First-principles data

Crystal & Space group & System & experiment & Theory & Remark & Formation energy from the elements [eV/atom] \\
\hline
orthorhombic TaAgK$_2$S$_4$ & Fddd & - & - & PBE & - & -1.04 \\
Nb2Br5Cl3 & Cm & - & - & PET-OMat-S+D3(BJ) (machine-learned potential) & - & -1.29 \\
rhombohedral Pb$_2$Be$_2$As$_3$P & R3m & - & - & PET-OMAD-S (machine-learned potential) & - & 0.10 \\
rhombohedral ordered Sn$_{0.5}$Ge$_{0.25}$Si$_{0.25}$ & R3m & - & - & AM05 & doubtful: it includes the strain energy of another functional's geometry & 0.18 \\
monoclinic ordered SnS$_{0.25}$Se$_{1.75}$ & C2 & - & - & PBEsol & doubtful: it includes the strain energy of another functional's geometry & -0.27 \\
tetragonal CoMnV$_2$ & P4/mmm & - & - & vdW-DF-cx & - & -0.21 \\
Rb2KB2Ta3O12 & Amm2 & - & - & PBEsol & - & -2.67 \\
Cd2SnGeO6 & R3 & - & - & PBE+D3(BJ) & - & -1.47 \\
orthorhombic MgSiN$_2$ & Pna2$_1$ & - & - & optB88-vdW & doubtful: it includes the strain energy of another functional's geometry & -1.49 \\
trigonal InAl$_5$Sb$_6$ & P31m & - & - & LDA & - & -0.12 \\
hexagonal RhHfGe & P$\bar{6}$2m & - & - & PET-MAD-S 1.6 (machine-learned potential) & - & -0.93 \\
monoclinic PdPtGeSi & P2$_1$/m & - & - & PBEsol & - & -0.62 \\
trigonal Ti$_4$HfS$_5$Se$_5$ & P3m1 & - & - & r2SCAN+D3(BJ) & - & -1.47 \\
orthorhombic Sn$_2$CuAu & Pnnm & - & - & PBE+D3(BJ) & doubtful: it includes the strain energy of another functional's geometry & -0.11 \\
rhombohedral ZnSnSe$_2$ & R3m & freestanding sheet, 1-layer & - & LDA & doubtful: it includes the strain energy of another functional's geometry & -0.32 \\
HfZrAl6 & I4mm & - & - & PBEsol & - & -0.46 \\
tetragonal ordered HgSe$_{0.8}$Te$_{0.2}$ & I$\bar{4}$m2 & - & - & PBEsol & - & -0.18 \\
monoclinic ZnGeO$_3$ & C2/m & - & - & PBEsol & - & -1.62 \\
orthorhombic PbSe & Cmcm & freestanding sheet, 1-layer & - & rev-vdW-DF2 & - & -0.40 \\
InGaAlSb3 & Imm2 & - & - & PBE & doubtful: it includes the strain energy of another functional's geometry & -0.12 \\
tetragonal NiCo$_2$Si$_6$ & I4/mmm & - & - & PBEsol & - & -0.57 \\
hexagonal Ga$_3$Y & P6$_3$/mmc & - & - & PET-MAD-S 1.6 (machine-learned potential) & - & -0.56 \\
WZ AlAs & - & - & AlAs (F-43m): formation enthalpy = -27.8 kcal/mol (298 K) & PET-OMat-S+D3(BJ) (machine-learned potential) & - & -0.41 \\
monoclinic MoNbTi$_2$Zr$_4$Si$_8$ & Cm & - & - & PBEsol & doubtful: it includes the strain energy of another functional's geometry & -0.80 \\
orthorhombic Sn$_4$Si$_3$GeO$_{16}$ & Immm & - & - & PBEsol & - & -2.02 \\
hexagonal ordered Mg$_{0.5}$Zn$_{0.5}$Se & P6$_3$mc & - & - & AM05 & - & -0.88 \\
monoclinic MoZrSeTe$_3$ & Pm & - & - & PBEsol & doubtful: it includes the strain energy of another functional's geometry & -0.61 \\
triclinic SbI$_3$F$_8$ & P$\bar{1}$ & - & - & PBE+D3(BJ) & - & -1.70 \\
MgZnO2 & R-3m & - & - & SevenNet-0 (machine-learned potential) & - & -2.04 \\
orthorhombic Sn$_3$MgO$_4$ & Amm2 & - & - & RPBE+D3 & doubtful: it includes the strain energy of another functional's geometry & -1.49 \\
trigonal GeSi$_2$C$_2$Sn & P3m1 & - & - & MACE-MPA-0 (machine-learned potential) & - & 0.34 \\
orthorhombic SnTiS$_4$ & Imma & - & - & PBEsol & - & -0.84 \\